Simulation summary

CH2C(O)CH2O* + O* → CH2C(O)CHO* + OH* step on the (111) surface of Cu / RPBE//rev-vdW-DF2 (remark: not checked against measurements) / reaction energy (each species adsorbed separately) -0.51 eV
β-Ga2O3 (C2/m), Mg_Ga center, Wyckoff 4i, first shell of 6 O, mean neighbour distance 2.00 Å, at the chemical-potential limit most favourable to the defect (Mg: -5.22 eV, Ga: -3.57 eV, zero = pure element) / r2SCAN with HSE06 band edges (remark: not checked against measurements) / formation energy with Fermi level at valence band top (charge +1) 2.26 eV / formation energy with Fermi level at valence band top (charge -1) 3.20 eV / formation energy with Fermi level in mid gap 1.10 eV
gaseous IrI3, name: iridium triiodide / ωB97X-D3(BJ) (remark: a ground state's spin is unsure) / Hirshfeld charge on the Ir atom 0.10 e / Hirshfeld charge on each I atom -0.03 e
Mo (Im-3m), Sb replacing Mo at the peak of the γ-surface path for a 1/2[1-11] displacement on (110) / PBEsol on r2SCAN geometries (remark: not checked against measurements; the reference site may not be converged) / segregation energy (on the site nearest the fault plane, negative if bound) -0.821 eV
CrOCl2⁺ formation from gas-phase CrO2Cl2 (e⁻ + CrO2Cl2 → CrOCl2⁺ + O + 2e⁻) / CCSD(T)//ωB97X-D3(BJ) (remark: not checked against measurements; some of this molecule's thresholds have a large triples correction; spin-contaminated) / thermochemical threshold energy at 0 K 14.86 eV
CH3-terminated a-SiO2 (a proxy for SiOCH, with Si-CH3 and OH coverages of 2.8 and 1.4 nm⁻², respectively) holding the species formed in O-H* + MoOF4 → O-MoOF3* + HF, reaction MoOF3* + H2 → MoHOF2* + HF, 1.45 nm² supercell, gas pressure 10 Pa / transition-state theory on optB88-vdW//r2SCAN+rVV10 (remark: not checked against measurements; one patch of a glass that a learned potential made; the reference surface relaxed to a lower form; the slab may have a lower form) / Arrhenius activation energy of the reaction from the adsorbed state (250 °C) 1.54 eV / log10 of the rate constant of the reaction from the adsorbed state in s⁻¹ (250 °C) -3.6 / log10 of the reverse rate constant in s⁻¹ (250 °C) 6.0 / Arrhenius activation energy of desorption of the gaseous product (250 °C) 0.54 eV / log10 of the rate constant of desorption of the gaseous product in s⁻¹ (250 °C) 10.5 / log10 of the reaction probability per collision (250 °C) -17.3
the aqueous equilibrium [Ce(H2O)8]³⁺ + NH2OH ⇌ [Ce(NH2OH)(H2O)7]³⁺ + H2O, ligand, in any protonation state: hydroxylamine / ωB97M-V/SMD//B3LYP-D4 with no outer waters (remark: this method missed its lab check; the method's mean absolute error on like measurements is 8.1 log units) / log10 of the binding constant at 25 °C -0.2 / standard Gibbs energy of reaction at 25 °C 0.9 kJ/mol
the gas-phase reaction AlH2(iPr-amd) → AlH2(CH3) + CH3CH(CH3)NCNCH(CH3)CH3, iPr-amd: N,N'-diisopropylacetamidinate / transition-state theory on ωB97M(2)//PBE0-D3(BJ) with Lindemann falloff (remark: the same calculation in ωB97M-V missed its lab check on main-group rates; the saddle lies below the separated products; a bond opens before this saddle, over an unknown barrier) / log10 of an upper bound on the rate constant in s⁻¹ (300 °C, in 100 Pa of N2) -9.7
reaction of adsorbed N2H4 with adsorbed Cl to give adsorbed NH2NH and adsorbed HCl on Ru(0001) pre-covered with 6.9 Cl atoms per nm², lateral cell area: 1.02 nm² / r2SCAN+rVV10//rev-vdW-DF2 (remark: the same calculation in rev-vdW-DF2 missed its lab check on clean surfaces' barriers; an adsorbed state may be short-lived; the barrier may be too high, as the path starts above the reactants' lowest state) / reverse activation barrier from the separately adsorbed products 0.45 eV
amorphous ternary oxide containing indium and gallium in a mole ratio of 1 to 5, O atom (bonded to 2 In and 1 Ga; 2.65 Å from the defect) at an O vacancy (charge +2; the missing O was bonded to 3 Ga; nearest metals Ga at 2.0 Å, Ga at 2.2 Å, Ga at 2.3 Å, Ga at 3.2 Å and Ga at 3.9 Å) / LAK on r2SCAN geometries (remark: such values missed their lab check; a learned potential made the glass) / quadrupole coupling C_Q of ¹⁷O 5.12 MHz
reaction Cu(vtms)* → Cu* + vtms* on Al-terminated θ-CuAl2(001), vtms: vinyltrimethylsilane, SiC5H12 / harmonic transition-state theory on RPBE//rev-vdW-DF2 (remark: the saddle has no imaginary mode on a rigid slab; the surface itself rearranges) / log10 of the forward rate constant in s⁻¹ (200 °C) 6.0 / log10 of the forward rate constant in s⁻¹ (300 °C) 6.9 / log10 of the forward rate constant in s⁻¹ (400 °C) 7.6
2H-WSe2 (P63/mmc) with Nb on 3.12% of the W sites (5.0×10²⁰ cm⁻³), bulk layered crystal, periodic array of neutral dopants, at the undoped r2SCAN+rVV10 lattice, no spin-orbit coupling / LAK on r2SCAN+rVV10 geometries (remark: the same calculation in HSE06 missed its lab check) / optical effective mass (undoped host with as many holes in rigid bands) 0.837 m_e / unscreened plasma energy (undoped host with as many holes in rigid bands) 0.911 eV
InGaZnO4 (P2/m), W_Ga center, ordered-cation model, ground-state structure for each q / HSE06 (remark: the supercell may bias an open shell's anisotropy; not checked against measurements) / lowest principal value of the elastic dipole (positive if it expands the crystal) (charge +2, Fermi level at the valence band top) 6.4 eV / middle principal value of the elastic dipole (positive if it expands the crystal) (charge +2, Fermi level at the valence band top) 7.9 eV / highest principal value of the elastic dipole (positive if it expands the crystal) (charge +2, Fermi level at the valence band top) 16.9 eV
GaN, (B_Ga + V_Ga) complex, total magnetic moment 3 μB for q = 0 and 2 μB for q = -1, metastable configuration at q = -1 / HSE06 (remark: the spin is unsure) / transition level above valence band (0/-1) 1.45 eV / transition level below conduction band (0/-1) 1.76 eV
TiN(111) with θ(O) = 1 at the next N sites and θ(H) = 1/3 on top of the O, reaction O-H* + MoO2Br2 → O-MoO2Br* + HBr, 0.93 nm² supercell, gas pressure 10 Pa / transition-state theory on r2SCAN+rVV10 (remark: this method missed its lab check on sticking probabilities; a structure isn't fully relaxed; the path was followed in a higher electronic state) / log10 of the reverse rate constant in s⁻¹ (250 °C) 10.1
monoclinic ZrO2 (P21/c), C on O's site next to Si on Zr's site, charge +2, at a 3-fold site of O, C1 symmetry, atom: the defect's Si, with 4 O and 1 C as neighbours / r2SCAN / single-atom (Einstein) wavenumber (stiffest axis, with all other atoms held) 608 cm-1 / single-atom (Einstein) wavenumber (middle axis, with all other atoms held) 526 cm-1 / single-atom (Einstein) wavenumber (softest axis, with all other atoms held) 418 cm-1
substitutional nitrogen impurity (N_O) in an amorphous oxide of Ga and Zn in the atomic ratio 2:1, nearest neighbors of the original O atom: Ga (1.94 Å), Zn (1.97 Å), Zn (1.98 Å), Ga (2.13 Å) / HISS (remark: a learned potential made the glass; not checked against measurements, and a related check on crystals missed; a single hole may be bound too weakly; one site in one model) / effective correlation energy U -0.19 eV
perovskite-type SrTiO3 in which hafnium replaces 1 of the titanium atoms in 4 formula units, (111)-oriented film under +2% biaxial strain, space group P1, pseudocubic axes with a ≤ b ≤ c / PBEsol (remark: the same calculation in r2SCAN+rVV10 missed its lab check; for one orientation of the dopants; the cell is polar, so this may be a frozen ferroelectric's response; r2SCAN+rVV10 missed a lab check of how strain shifts anatase's soft mode; omits the quantum motion that keeps real SrTiO3 non-polar) / soft-mode frequency along a 40 cm-1 / soft-mode frequency along b 148 cm-1 / soft-mode frequency along c 151 cm-1 / soft-mode share of the ionic permittivity along a 0.27 / soft-mode share of the ionic permittivity along b 0.14 / soft-mode share of the ionic permittivity along c 0.22
Mn adatom on W(110) / r2SCAN+rVV10 (remark: this method missed its lab check on metal adatoms) / adsorption energy from the free atom (negative if bound) -3.560 eV
pair of neutral Si and Ti atoms in vacuum, lowest state found, V(r)/(Z_1Z_2e²/4πε_0r) / scalar-relativistic r2SCAN (remark: not checked against measurements; r2SCAN's free Ti atom has a configuration that isn't the lowest in CCSD(T)) / screening function (0.8 Å apart) 0.0317 / screening function (0.9 Å apart) 0.0228 / screening function (1 Å apart) 0.0158 / screening function (1.1 Å apart) 0.0107 / screening function (1.2 Å apart) 0.00727 / screening function (1.3 Å apart) 0.00493
the gas-phase dissociative ionization e⁻ + ZnH(SiH3) → Zn(SiH3)⁺ + H + 2 e⁻ / ωB97M-V//ωB97X-D3(BJ) (remark: not checked against measurements) / thermochemical threshold energy at 0 K 10.05 eV
clean Si(001)-(2×1) with a single substitutional Ga in the top layer, at the nearest equivalent site not directly bonded to the reaction site, reaction GeH4(g) → GeH3* + H* (dissociative adsorption) at the two atoms of one dimer (bare Si and bare Si), lateral cell area of 2.36 nm² / transition-state theory on HSE06-D3(BJ)//r2SCAN+rVV10 (remark: r2SCAN+rVV10 missed its lab check on barriers) / log10 of the rate constant of crossing the barrier in s⁻¹ (from the adsorbed state, 800 °C) 9.7 / log10 of the rate constant of crossing the barrier in s⁻¹ (from the adsorbed state, 1000 °C) 9.9
alpha-Al2O3, Co_Al center, lowest formation energy configuration for each q / HSE06 (remark: the supercell may bias an open shell's anisotropy; not checked against measurements) / transition level above the valence band top at a hydrostatic volume change of -1.5% (+1/0) 1.122 eV / transition level above the valence band top at a hydrostatic volume change of +1.5% (+1/0) 1.125 eV / transition level above the valence band top at -2% biaxial strain in the (001) plane (+1/0) 1.054 eV / transition level above the valence band top at +2% biaxial strain in the (001) plane (+1/0) 0.978 eV / transition level above the valence band top at -1% strain under uniaxial stress along [100] (+1/0) 1.111 eV / transition level above the valence band top at +1% strain under uniaxial stress along [100] (+1/0) 1.099 eV
ferroelectric Pca2_1 ZrO2(111) film sandwiched between W-terminated WN(0001) electrodes under short-circuit conditions, sharp-interface monodomain model, 6 cation planes, WN (NiAs prototype) strained to the film's in-plane cell, cubic fluorite reference for P / PBEsol on r2SCAN+rVV10 geometries (remark: not checked against measurements) / out-of-plane electric field in the film (negative if it opposes the polarization) 3.7 MV/cm
layer of adsorbed CH3CH(CH3)O on aluminum-terminated Al3Ti (110), lateral cell area: 1.4 nm² / rev-vdW-DF2 (remark: not checked against measurements; the surface itself rearranges) / mean formation energy per adsorbate (5.7 per nm², against CH4(g), H2O(g) and H2(g)) 1.06 eV
the gas-phase dissociative electron attachment e⁻ + ScCl2(SH) → ScCl2 + SH⁻ / ωB97M-V//ωB97X-D3(BJ) (remark: not checked against measurements; unsure, as CCSD(T) disagrees) / thermochemical threshold energy at 0 K 1.60 eV
GaP, Zn_Ga center, Δμ_i = 0 for all elements, relative to the elemental phases / rev-vdW-DF2 with HSE06 band edges (remark: not checked against measurements) / formation energy with Fermi level in mid gap 0.21 eV / most stable charge with Fermi level in mid gap -1 e
gaseous Ta(tBu)F4, name: (tert-butyl)tetrafluorotantalum / binary-encounter-Bethe (BEB) theory on Hartree-Fock orbitals with an ωB97M-V threshold (remark: not checked against measurements; Hartree-Fock's electronic state may differ from DFT's) / peak total electron-impact ionization cross section 16.5 Å² / electron energy at the peak of the ionization cross section 96 eV
reaction Me-amd* → CH3NC(CH3)NCH2* + H* on Al/Ir-terminated IrAl(110), Me-amd: N,N'-dimethylacetamidinate / optB88-vdW//rev-vdW-DF2 (remark: not checked against measurements) / reaction energy (each species adsorbed separately) -0.41 eV
MgO, Zn_Mg center, neutral charge state / r2SCAN + T-matrix (remark: not checked against measurements) / resonant phonon-scattering frequency 5.0 THz
gaseous SiF(NMe2), name: (dimethylamido)fluorosilicon / ωB97M-V//ωB97X-D3(BJ) / change in the cation's energy on relaxing from the neutral's geometry -0.46 eV
ferroelectric orthorhombic HfO2, B_O center, Wyckoff 4a site, coordinated by 3 Hf and 1 O, mean neighbour distance 2.21 Å / HSE06 (remark: a charge may not be stable; the host's gap may be too narrow) / transition level above valence band (0/-1) 4.21 eV / transition level below conduction band (0/-1) 1.86 eV